Crystal; Space group; System; Theory; Remark; Result
GaSb (gallium antimonide); #216; S_Sb substitutional defect at a 90° Shockley partial with Ga core, Burgers vector 1/6⟨112⟩, line along ⟨110⟩, glide plane (111), core structure: glide set, with the double-period reconstruction, one defect per 17.3 Å of line; r2SCAN; "this method missed its lab check in Si; includes the potential of a charged line, which depends on the cell"; binding energy to the dislocation in charge state +1 (positive = attractive) 0.66 eV
W; #229; substitutional Zr on the W site at the 1/2⟨111⟩ 71° mixed dislocation, 1/2⟨111⟩(110) slip system, dislocation line along ⟨111⟩, one defect every 8.2 Å along the dislocation; RPBE on PBEsol geometries; the same calculation in r2SCAN missed its lab check; dislocation binding energy Eb (Eb > 0 means attraction) 0.86 eV